First-principles data

compound	space group	case	functional	ordering energy by a learned potential's cluster expansion [meV per atom]
manganese vanadium fluoride Mn2VF6	P-31m	pair: Mn V	PET-OMATPES, in a cluster expansion on structures that the potential relaxed and DFT didn't	-5